Relaxed structures from a DFT study of interstitial Zn near the interface of amorphous Al2O3 on amorphous InGaZn4O7

They can include metastable forms and reference structures, such as a clean host or a free molecule. Learned potentials proposed many of the starting structures, and made any amorphous part.

A periodic cell (Al52Ga11In11O155Zn45, charge +1, net moment 1 μB), relaxed in HSE06:
274
Lattice="11 0 0 0 11 0 0 0 25.5228" pbc="T T T"
Zn 3.555 4.346 0.048
Zn 0.579 1.361 0.192
O 5.503 3.847 0.168
O 8.599 7.758 0.18
Al 10.72 4.571 0.327
Zn 2.227 7.018 0.428
Zn 5.117 8.641 0.405
Ga 6.656 0.495 0.515
Zn 10.54 7.88 0.458
O 7.036 9.729 0.573
In 7.618 5.825 0.7
O 3.224 8.876 0.771
Zn 8.618 2.306 1.416
O 3.01 5.598 1.387
O 6.033 7.204 1.426
O 3.927 1.875 1.643
O 10.437 1.555 1.786
O 7.762 3.987 2.044
O 6.869 1.369 2.105
O 10.895 4.454 2.099
O 0.908 7.582 2.079
In 7.764 8.444 2.124
In 5.715 3.196 2.27
Zn 4.477 6.506 2.367
O 8.677 6.571 2.54
Zn 1.388 5.656 2.571
Zn 2.398 8.91 2.617
Zn 10.694 10.889 2.732
O 9.56 9.332 2.936
Ga 3.069 0.976 3.023
O 1.682 10.696 2.975
Zn 0.328 2.773 3.161
O 4.861 4.864 3.3
Zn 10.519 7.678 3.523
In 8.926 4.806 3.641
O 3.817 7.913 3.597
O 6.984 9.602 3.625
O 4.402 0.01 3.817
O 2.173 2.431 3.79
Zn 6.32 0.647 3.859
O 5.532 2.53 4.357
O 1.958 5.466 4.442
Zn 5.31 8.948 4.414
Ga 8.667 10.018 4.588
O 10.29 0.17 4.733
O 10.184 3.371 4.683
In 3.428 3.846 4.651
Zn 5.765 5.715 4.809
O 0.954 8.418 4.834
O 9.95 6.333 5.002
Zn 2.62 7.302 5.047
Zn 1.077 10.379 5.024
O 7.696 0.439 5.344
O 7.579 5.006 5.283
O 6.361 7.374 5.513
Zn 4.264 0.466 5.713
In 0.369 4.833 5.722
O 8.929 8.66 5.811
Zn 9.418 1.574 5.881
Ga 8.139 6.875 5.874
O 4.655 4.649 6.071
O 2.396 0.198 6.176
In 6.441 3.23 6.171
O 5.128 9.751 6.181
O 1.813 3.572 6.637
In 10.779 7.997 6.553
O 3.248 7.741 6.815
Zn 6.66 10.813 6.902
O 5.375 1.462 7.017
Zn 1.492 1.652 6.968
O 8.169 2.437 7.155
Zn 5.281 8.103 7.155
O 0.553 6.189 7.391
Zn 2.741 9.594 7.427
O 10.689 1.449 7.577
O 8.679 6.885 7.716
O 0.761 9.385 7.65
Zn 4.671 5.122 7.942
O 6.229 4.035 8.213
Zn 2.303 6.818 8.196
Zn 4.213 1.187 8.545
Zn 9.684 2.854 8.495
Ga 1.947 3.831 8.483
O 5.579 6.778 8.505
O 6.812 9.752 8.502
Zn 0.019 10.836 8.645
Zn 7.281 5.656 8.736
Zn 6.957 2.317 8.754
O 2.537 2.125 8.883
Zn 10.216 5.754 8.852
O 3.809 10.315 8.901
O 3.089 5.127 9.07
In 8.317 8.504 9.093
O 8.768 4.489 9.265
O 0.374 4.008 9.394
O 9.485 10.119 9.743
O 5.653 1.431 9.93
O 2.397 7.716 9.856
O 8.568 2.06 10.125
Zn 5.691 10.277 10.092
O 10.409 7.084 10.258
O 1.118 10.986 10.297
O 7.521 7.106 10.411
Zn 5.527 7.307 10.362
In 2.826 9.628 10.649
Ga 8.52 0.358 10.806
In 2.12 1.71 10.935
Ga 8.361 3.762 10.956
Ga 1.055 7.283 10.977
Zn 3.483 5.14 11.068
O 4.75 8.87 11.2
Zn 0.314 4.433 11.305
Ga 5.345 2.486 11.379
O 6.595 3.862 11.431
Zn 10.742 9.927 11.373
O 3.65 3.227 11.492
O 7.106 10.489 11.45
Zn 8.951 6.939 11.743
O 3.48 0.35 11.751
O 9.522 4.912 11.831
O 4.893 6.162 11.918
O 1.684 5.772 11.978
O 1.162 8.786 12.02
O 0.621 2.649 12.146
O 9.712 0.351 12.243
O 9.355 8.617 12.685
Zn 6.367 5.299 12.788
Zn 4.758 7.921 12.924
Ga 10.127 1.892 13.05
Zn 7.715 9.607 13.045
O 5.548 1.696 13.168
O 8.515 2.798 13.156
Al 4.015 0.627 13.372
O 7.915 6.175 13.646
Al 2.06 6.196 13.74
Zn 10.98 8.588 13.702
Zn 9.263 4.839 13.783
Zn 1.561 3.096 13.859
O 3.06 7.637 13.852
O 2.971 1.799 14.073
Zn 4.265 3.284 14.113
O 6.309 8.364 14.094
Ga 7.034 2.391 14.168
O 2.737 4.638 14.306
O 4.186 10.12 14.3
O 6.127 4.074 14.406
O 0.516 6.833 14.377
O 10.787 4.085 14.492
O 7.148 10.673 14.634
O 10.821 1.544 14.728
O 1.19 9.869 14.673
Al 2.785 9.076 14.851
Al 7.521 7.333 14.962
Al 5.708 9.792 15.258
Al 0.29 0.068 15.583
O 7.716 1.868 15.828
Al 10.804 3.002 15.83
O 8.958 7.88 15.823
Al 8.058 0.148 16.026
O 9.674 10.439 15.991
Al 5.905 4.832 16.089
Al 0.315 6.719 16.107
O 4.459 3.168 16.163
Al 2.944 4.382 16.206
O 4.301 5.607 16.208
O 6.709 6.442 16.218
O 1.55 3.174 16.286
O 3.121 8.689 16.489
O 5.274 0.184 16.605
O 1.831 5.904 16.556
O 6.247 8.902 16.703
O 7.407 4.241 16.984
O 10.229 5.723 17.042
O 0.384 8.301 17
Al 9.726 8.941 16.952
O 0.811 0.675 17.071
Al 4.807 1.785 17.181
O 9.754 3.006 17.186
Al 7.915 2.595 17.483
Al 1.663 2.022 17.637
Al 8.614 5.378 17.639
Al 3.474 6.29 17.633
Al 6.379 7.444 17.789
Al 1.972 8.738 17.77
O 7.691 10.912 17.754
Al 6.027 10.213 17.985
O 3.284 1.546 18.086
Zn 0.802 5.017 18.114
O 6.162 2.391 18.203
O 3.031 4.567 18.211
O 5.031 6.499 18.519
O 7.734 6.58 18.615
O 2.477 7.309 18.67
O 9.511 9.404 18.666
O 0.898 3.038 18.866
O 2.181 10.084 18.858
O 8.732 1.845 19.001
Al 10.081 2.996 19.12
O 5.953 8.791 19.086
Al 8.908 0.085 19.206
O 9.147 4.536 19.187
Al 3.364 0.3 19.331
O 5.123 0.135 19.374
Al 5.864 3.06 19.779
Al 2.759 4.196 19.937
O 1.133 5.411 20.025
O 6.52 4.659 20.131
Al 5.302 5.918 20.145
Al 10.012 8.5 20.074
O 10.674 0.295 20.25
Al 8.184 5.638 20.211
O 0.738 8.458 20.207
O 4.107 3.029 20.259
Al 2.028 7.131 20.378
Al 1.155 10.201 20.447
O 9.394 6.968 20.478
Al 5.086 8.61 20.602
O 7.804 10.761 20.571
O 3.686 5.572 20.71
O 2.466 0.412 20.835
Al 6.171 0.285 20.9
O 10.473 3.034 20.94
O 3.359 8.336 21.008
O 6.106 2.023 21.191
O 5.928 7.151 21.234
Al 0.469 4.423 21.358
O 9.538 9.172 21.648
Al 10.756 1.441 21.678
O 5.347 9.942 21.684
O 2.139 3.865 21.803
Al 4.524 2.546 21.948
O 8.378 5.578 22.056
O 1.879 6.661 22.128
Al 9.067 7.315 22.21
Al 8.454 10.474 22.251
O 0.927 10.148 22.397
O 9.262 1.125 22.54
Al 3.332 5.347 22.533
Al 2.378 0.332 22.624
O 4.05 1.09 22.776
Al 3.04 8.058 22.788
O 1.126 1.693 22.859
O 4.757 4.058 22.851
O 10.781 4.835 22.931
O 6.88 0.285 23.003
O 7.675 7.946 23.039
Al 6.03 7.211 23.134
O 4.263 6.804 23.181
O 10.486 7.502 23.269
O 7.57 3.377 23.409
Al 8.954 4.597 23.364
Al 10.654 9.31 23.414
Al 5.111 10.514 23.411
O 3.283 9.82 23.471
Al 7.92 1.652 23.555
Al 0.855 6.357 23.649
Al 1.649 3.277 23.708
O 9.014 9.947 23.911
O 2.275 5.034 23.996
Al 6.076 4.217 24.057
O 5.775 8.845 24.109
O 6.585 5.869 24.246
O 1.985 7.841 24.228
Al 7.747 8.896 24.581
O 3.049 2.729 24.658
O 0.424 3.169 25.05
Al 2.145 9.565 24.997
O 5.066 0.387 25.083
O 9.104 4.736 25.129
O 0.337 9.502 25.108
O 8.019 1.47 25.271
O 2.18 0.344 25.358
O 0.383 6.132 25.401
Al 3.637 1.353 25.507

A periodic cell (Al104Ga22In22O310Zn89, charge +2), relaxed in HSE06:
547
Lattice="11 11 0 -11 11 0 0 0 25.5228" pbc="T T T"
Zn 3.553 4.357 0.025
Al -7.372 12.352 0.001
Al 3.626 12.355 0.033
Zn 3.578 15.397 0.046
Zn 0.568 1.353 0.183
O -2.43 7.749 0.16
Zn 0.571 12.365 0.189
O -5.493 14.867 0.168
O 5.525 14.888 0.166
O -2.419 18.776 0.181
Al -0.291 4.57 0.308
Al -0.297 15.604 0.342
Zn 2.226 7.009 0.403
Zn -0.479 7.883 0.408
Zn -5.898 8.625 0.376
Zn 5.105 8.65 0.379
Zn 2.25 17.984 0.361
Zn -0.464 18.917 0.437
Ga -4.352 11.492 0.499
Ga 6.651 11.507 0.507
O -3.984 9.725 0.564
O 7.01 9.738 0.573
In -3.414 5.817 0.662
In -3.397 16.844 0.682
O -7.788 8.856 0.759
O 3.213 8.857 0.776
O 3.007 5.6 1.386
O -4.972 7.196 1.422
O 6.024 7.212 1.42
Zn -2.38 13.301 1.406
Zn 8.623 13.306 1.415
O 3.009 16.624 1.424
O -7.065 12.879 1.659
O 3.965 12.866 1.691
O -0.557 1.561 1.808
O -0.561 12.567 1.82
O -3.225 3.992 2.055
O -0.105 4.461 2.086
O 0.894 7.589 2.076
In -3.24 8.448 2.103
In 7.755 8.461 2.115
O -4.133 12.362 2.099
O 6.879 12.37 2.11
O -3.221 14.985 2.056
O -0.12 15.492 2.123
O 0.884 18.608 2.094
In -5.272 14.199 2.257
In 5.725 14.2 2.268
Zn -6.524 6.522 2.384
Zn 4.47 6.517 2.356
O -2.308 6.589 2.54
Zn 1.381 5.675 2.555
Zn -8.615 8.905 2.6
Zn 2.381 8.911 2.615
Zn 1.381 16.707 2.576
O -2.338 17.59 2.555
Zn -0.298 10.905 2.774
Zn 10.707 10.9 2.77
O -1.452 9.354 2.941
O -1.454 20.356 2.947
O -9.318 10.692 3.017
O 1.681 10.696 3.033
Ga -7.936 11.971 3.027
Ga 3.067 11.973 3.047
Zn 0.34 2.793 3.151
Zn 0.34 13.802 3.159
O 4.874 4.876 3.293
O 4.875 15.874 3.314
Zn -0.499 7.685 3.511
Zn -0.497 18.694 3.535
In -2.066 4.829 3.639
O -7.195 7.919 3.616
O 3.809 7.913 3.603
O -4.03 9.578 3.627
O 6.968 9.595 3.635
In -2.053 15.823 3.638
O 2.183 2.446 3.789
O -6.597 11.023 3.828
O 4.401 11.018 3.848
O 2.185 13.451 3.798
Zn -4.687 11.644 3.853
Zn 6.313 11.65 3.863
O 1.97 5.463 4.428
Zn -5.691 8.929 4.438
Zn 5.302 8.937 4.432
O -5.453 13.546 4.351
O 5.559 13.544 4.363
O 1.966 16.467 4.452
In 3.451 3.853 4.622
Ga -2.353 10.002 4.59
Ga 8.65 10.008 4.595
In 3.441 14.861 4.642
O -0.79 3.408 4.67
O -0.783 14.403 4.688
Zn -5.239 5.709 4.844
O 0.94 8.396 4.84
O -0.724 11.158 4.775
O 10.281 11.165 4.767
Zn -5.23 16.711 4.816
O 0.935 19.389 4.861
O -1.031 6.319 5.014
O -1.034 17.315 5.021
Zn 2.621 7.311 5.055
Zn -9.955 10.339 5.108
Zn 1.052 10.352 5.102
Zn 2.62 18.317 5.076
O -3.412 5.017 5.288
O -3.412 16.011 5.279
O -3.325 11.417 5.354
O 7.682 11.423 5.364
O 6.354 7.363 5.544
O -4.652 7.365 5.558
In 0.391 4.838 5.712
Zn -6.747 11.454 5.719
Zn 4.25 11.456 5.737
In 0.39 15.833 5.74
O -2.078 8.631 5.794
O -2.071 19.632 5.791
Ga -2.876 6.861 5.909
Zn -1.585 12.526 5.947
Zn 9.408 12.527 5.94
Ga -2.87 17.86 5.899
O -6.354 15.641 6.069
O 4.643 15.634 6.094
O -5.905 9.736 6.191
O 5.103 9.737 6.192
O -8.605 11.202 6.195
O 2.39 11.209 6.209
In -4.55 14.215 6.179
In 6.441 14.215 6.194
O 1.795 3.574 6.646
In -0.24 7.958 6.56
In -0.244 18.945 6.583
O 1.797 14.575 6.684
O 3.246 7.727 6.829
Zn -4.367 10.801 6.91
Zn 6.633 10.808 6.915
O 3.241 18.724 6.854
Zn 1.5 1.649 6.999
O -5.631 12.453 7.007
O 5.363 12.455 7.021
Zn 1.504 12.652 7.04
Zn -5.696 8.124 7.228
Zn 5.306 8.119 7.208
O -2.816 13.451 7.154
O 8.184 13.451 7.162
O 0.554 6.163 7.398
O 0.554 17.16 7.422
Zn -8.254 9.581 7.454
Zn 2.749 9.583 7.452
O -0.307 1.458 7.596
O 0.748 9.403 7.579
O -0.309 12.453 7.615
O 0.742 20.42 7.562
O -2.289 6.888 7.734
O -2.282 17.895 7.728
Zn 4.69 5.131 7.943
Zn 4.678 16.113 7.982
Zn 2.309 6.801 8.21
O -4.752 15.045 8.189
O 6.251 15.038 8.206
Zn 2.315 17.79 8.245
Zn -1.304 2.85 8.55
Ga 1.967 3.827 8.49
O -5.41 6.759 8.543
O 5.599 6.765 8.529
O -4.232 9.669 8.467
O 6.781 9.687 8.474
Ga 1.961 14.83 8.536
Zn -6.759 12.174 8.559
Zn 4.232 12.184 8.58
Zn -1.304 13.855 8.562
Zn 0.027 21.824 8.644
Zn 0.03 10.815 8.66
Zn -3.703 5.631 8.834
Zn -4.014 13.371 8.81
Zn 7.001 13.362 8.814
Zn -3.69 16.631 8.816
Zn -0.786 5.731 8.893
O -7.174 10.3 8.921
O 3.833 10.301 8.914
O -8.446 13.114 8.862
O 2.552 13.118 8.911
Zn -0.754 16.722 8.958
O 3.108 5.12 9.076
In -2.676 8.513 9.125
In 8.326 8.511 9.109
O 3.108 16.116 9.124
O 0.393 4 9.392
O -2.216 4.465 9.356
O 0.388 15.011 9.434
O -2.221 15.473 9.36
O -1.503 10.117 9.727
O 9.499 10.118 9.725
O 2.393 7.719 9.854
O -5.339 12.422 9.941
O 5.686 12.411 9.937
O 2.386 18.712 9.886
Zn -5.297 10.253 10.104
Zn 5.718 10.261 10.104
O -2.45 13.049 10.094
O 8.586 13.039 10.12
O -0.568 7.097 10.249
O -9.842 10.955 10.259
O 1.169 10.96 10.275
O -0.534 18.119 10.281
O -3.467 7.099 10.417
Zn -5.479 7.285 10.402
Zn 5.54 7.293 10.388
O -3.461 18.109 10.41
In -8.151 9.602 10.683
In 2.852 9.617 10.674
Ga -2.44 11.376 10.834
Ga 8.576 11.363 10.852
In -8.85 12.672 10.922
Ga 1.07 7.278 10.999
In 2.137 12.694 10.988
Ga -2.586 3.694 11.108
Zn 3.507 5.114 11.109
Ga -2.597 14.687 11.117
Ga 1.104 18.248 11.079
O -6.237 8.852 11.25
O 4.768 8.855 11.232
Zn 3.468 16.11 11.23
Zn 0.355 4.398 11.313
Zn -0.211 9.982 11.416
O -3.846 10.431 11.403
O 7.168 10.426 11.42
Ga -5.635 13.481 11.402
Ga 5.395 13.472 11.396
O -4.419 14.888 11.39
O 6.605 14.887 11.383
Zn 0.391 15.404 11.399
Zn -0.229 20.906 11.362
O -7.347 14.194 11.469
O 3.701 14.187 11.521
Zn -2.026 6.958 11.726
Zn -2.015 17.95 11.717
O -7.526 11.317 11.803
O 3.483 11.317 11.811
O -1.408 4.933 11.872
O 4.924 6.145 11.933
O -1.417 15.938 11.862
O 1.697 5.756 11.989
O -6.06 6.151 11.96
O 1.188 8.78 12.038
O 0.698 2.625 12.135
O 1.707 16.766 12.077
O 1.2 19.804 12.056
O -1.22 11.42 12.195
O 9.823 11.377 12.218
O 0.714 13.656 12.162
O -1.603 8.635 12.673
O -1.596 19.634 12.663
Zn -4.538 5.307 12.791
Zn -4.561 16.296 12.797
O -2.522 2.659 12.934
O -2.556 13.64 12.906
Zn -6.274 7.864 12.985
Zn 4.741 7.871 12.956
Zn -3.256 9.606 13.035
Zn 7.739 9.559 13.039
Ga -0.828 1.942 13.076
O 5.621 12.634 13.139
Ga -0.826 12.977 13.13
O -5.442 12.68 13.174
Al 4.102 11.542 13.414
Al -6.952 11.576 13.415
O -2.995 6.235 13.64
O -3.033 17.225 13.633
Zn 0.011 8.577 13.701
Zn 0.029 19.585 13.697
Zn -1.359 5.267 13.836
Al 2.016 6.105 13.795
Zn -1.352 16.302 13.812
Zn 1.613 2.981 13.889
O 3.028 7.532 13.896
O 2.995 18.582 13.899
Al 2.024 17.092 14.044
O 6.321 8.327 14.099
O -4.664 8.362 14.105
Ga -3.901 13.426 14.125
Ga 7.09 13.415 14.115
Zn 1.553 13.712 14.143
Zn 4.295 14.264 14.063
O -7.965 12.732 14.177
Zn -6.695 14.242 14.166
O 2.722 15.445 14.243
O 2.735 4.557 14.293
O 0.34 6.667 14.297
O 4.213 9.993 14.331
O 3.167 12.67 14.273
O 6.186 15.072 14.345
O 0.241 17.696 14.271
O -0.306 3.847 14.373
O -6.797 10.058 14.367
O -0.46 14.767 14.402
O -4.849 15.07 14.389
O 0.168 12.284 14.453
O 7.2 10.622 14.622
O -3.806 10.684 14.615
O -0.142 1.443 14.722
O 1.244 9.654 14.8
O 1.229 20.756 14.815
Al 2.849 8.936 14.938
Al -8.163 8.981 14.949
Al -3.431 7.349 14.975
Al -3.479 18.303 14.981
Al -5.217 9.794 15.259
Al 5.765 9.761 15.252
Al -10.692 11.011 15.63
Al 0.366 11.008 15.552
Al -0.202 2.909 15.827
O -1.922 7.838 15.801
O -3.207 12.911 15.777
O 7.769 12.869 15.774
O -2.038 18.81 15.883
O -1.294 10.44 15.952
O 9.684 10.39 16.003
Al -2.874 11.203 15.982
Al 8.086 11.151 16.007
Al 5.899 15.817 16.045
O 4.338 16.69 16.012
O 1.857 17.019 16.021
O 4.304 5.632 16.132
Al 0.214 6.763 16.085
O 4.573 14.243 16.141
Al -0.235 14.775 16.116
Al -5.108 15.781 16.101
Al 0.228 17.695 16.084
Al 2.94 4.422 16.223
O -4.231 6.433 16.214
O -6.474 14.209 16.211
Al 2.975 15.417 16.15
O -4.271 17.388 16.229
O 1.539 3.188 16.267
O 1.493 14.257 16.267
O 1.807 5.987 16.383
O 3.175 8.423 16.588
O -7.857 8.462 16.586
O -5.69 11.176 16.6
O 5.309 11.168 16.553
O -0.872 16.426 16.615
O -4.607 8.933 16.698
O 6.276 8.884 16.701
O -3.604 4.219 16.967
O -0.769 5.672 17.019
O 0.367 8.297 17.033
Al -1.268 8.981 16.955
O -3.59 15.181 16.998
O 0.315 19.205 17.05
Al -1.318 19.922 16.992
O 0.928 11.517 17.058
O -10.224 11.723 17.088
Al 4.818 12.788 17.095
O -1.247 2.996 17.182
Al -6.156 12.781 17.192
O -1.148 13.88 17.256
Al 3.457 6.542 17.422
Al 3.483 17.472 17.401
Al 1.613 12.992 17.529
Al -3.016 13.546 17.521
Al 7.899 13.58 17.479
Al 1.672 2.052 17.637
Al -2.403 5.354 17.622
Al -2.418 16.369 17.573
O 7.697 10.927 17.733
O -3.251 11.044 17.732
Al 6.391 7.445 17.788
Al -4.591 7.458 17.78
Al 1.928 8.728 17.823
Al 1.903 19.642 17.841
O 3.281 12.544 17.947
O 3.074 15.711 17.939
Al 6.029 10.226 17.975
Al -4.89 10.251 17.985
O -7.709 12.538 18.05
O 2.949 4.64 18.121
Zn 0.843 5.067 18.075
O -4.804 13.361 18.221
O 6.146 13.36 18.182
O -6.006 6.584 18.431
O 4.991 6.546 18.457
O -3.262 6.577 18.592
O -3.228 17.6 18.567
O 2.396 18.185 18.617
O 2.402 7.26 18.663
O -1.52 9.438 18.659
O -1.517 20.411 18.686
O -8.828 10.065 18.799
O 0.914 3.055 18.871
O 2.231 10.067 18.876
O 1.089 13.929 18.928
O 8.737 12.848 18.997
Al -0.921 3.01 19.105
O -5.006 8.823 19.07
O 5.959 8.807 19.082
O -2.215 12.921 19.106
Al -0.791 14.078 19.119
O -1.803 15.591 19.115
O -1.886 4.532 19.185
Al 8.895 11.097 19.214
Al -2.046 11.157 19.24
O 5.086 11.137 19.335
Al -7.637 11.271 19.278
Al 3.332 11.385 19.283
O -5.876 11.141 19.35
Al 2.501 15.17 19.487
Al 5.712 14.091 19.713
Al -5.117 14.093 19.763
Al 2.744 4.239 19.857
O 1.116 5.399 20.027
O -4.58 4.679 20.053
Al -5.824 5.927 20.058
Al 5.268 5.963 20.091
Al -1.016 8.517 20.059
O 3.923 14.086 20.11
O -4.487 15.712 20.087
O 1.138 16.286 20.073
Al -0.981 19.511 20.087
Al -2.88 5.642 20.185
O 0.714 8.46 20.166
O 10.671 11.275 20.241
O -6.894 14.087 20.204
Al -2.782 16.637 20.171
O 0.745 19.426 20.154
O -0.331 11.276 20.264
Al 2.044 17.944 20.334
Al 2.011 7.118 20.373
Al -9.838 10.164 20.42
Al 1.167 10.194 20.438
O -1.655 6.988 20.459
O -1.656 18.008 20.48
Al -5.926 8.613 20.565
Al 5.054 8.661 20.587
O -3.207 10.781 20.558
O 7.758 10.809 20.568
O 3.566 16.571 20.63
O 3.657 5.599 20.681
O -8.533 11.388 20.785
O 2.437 11.459 20.813
O -0.525 3.019 20.931
Al -4.845 11.304 20.884
Al 6.11 11.353 20.871
O -7.661 8.321 20.956
O 3.326 8.357 21.002
O -0.463 14.038 20.955
O 5.898 13.072 21.141
O -5.115 7.128 21.173
O 5.879 7.186 21.214
O -4.921 13.047 21.176
Al 0.472 4.4 21.352
Al 0.581 15.365 21.435
O -1.468 9.18 21.648
Al -0.25 1.424 21.662
O -5.665 9.946 21.661
O 5.3 10.001 21.671
Al -0.249 12.441 21.685
O -1.47 20.201 21.654
O 2.147 3.861 21.818
Al -6.514 13.577 21.903
Al 4.253 13.633 21.855
O -2.647 5.57 22.032
O 2.197 14.763 22.049
O -2.608 16.558 22.041
O 1.857 6.667 22.125
O 1.849 17.642 22.133
Al -1.959 7.309 22.187
Al -2.567 10.48 22.236
Al 8.415 10.495 22.236
Al -1.957 18.303 22.208
O -10.07 10.132 22.365
O 0.945 10.102 22.369
Al 3.314 5.356 22.514
O -1.758 12.128 22.529
O 9.255 12.129 22.537
Al 3.295 16.33 22.506
Al -8.62 11.325 22.57
Al 2.348 11.339 22.605
Al -7.997 8.058 22.732
O -6.968 12.112 22.735
O 1.126 1.675 22.848
Al 3.01 8.081 22.779
O 3.965 12.152 22.788
O -6.256 15.072 22.839
O 4.72 15.08 22.819
O -0.231 4.831 22.92
O -3.358 7.945 23
O 7.652 7.94 23.029
O -4.141 11.297 22.994
O 6.849 11.334 22.991
O 1.066 12.635 22.95
O -0.199 15.823 22.97
O -6.766 6.819 23.141
Al -5.003 7.202 23.076
Al 5.998 7.228 23.108
O 4.233 6.822 23.175
Al -2.062 4.597 23.341
O -0.545 7.494 23.264
O -0.541 18.507 23.27
Al -0.366 9.308 23.38
Al -5.906 10.524 23.386
Al 5.077 10.578 23.393
O -3.431 14.385 23.416
O 7.559 14.381 23.394
Al -2.026 15.59 23.355
Al -0.376 20.323 23.378
O -7.731 9.842 23.454
O 3.262 9.849 23.491
Al -3.095 12.657 23.546
Al 0.835 6.355 23.635
Al 7.912 12.665 23.553
Al 1.651 3.268 23.695
Al 0.838 17.367 23.653
Al 1.652 14.285 23.779
O -2.013 9.94 23.898
O 8.974 9.959 23.901
O 2.268 5.038 23.998
Al -4.931 15.229 24.039
Al 6.044 15.214 24.004
O -5.238 8.849 24.091
O 5.761 8.874 24.089
O 2.292 16.102 24.085
O -4.443 5.871 24.21
O 1.962 7.853 24.224
O -4.448 16.889 24.238
O 1.962 18.873 24.204
Al -3.288 8.887 24.55
Al 7.717 8.901 24.566
O -7.962 13.724 24.671
O 3.019 13.746 24.767
O 0.413 3.161 25.04
Al -8.868 9.573 24.981
Al 2.129 9.576 25.007
O -1.909 4.738 25.115
O 0.316 9.517 25.084
O -5.945 11.401 25.069
O 5.056 11.416 25.085
O 0.402 14.185 25.102
O -1.91 15.756 25.131
O 0.315 20.538 25.08
O -2.984 12.468 25.267
O 8.02 12.48 25.273
O 0.371 6.134 25.394
O -8.821 11.334 25.432
O 0.361 17.168 25.419
O 2.178 11.329 25.485
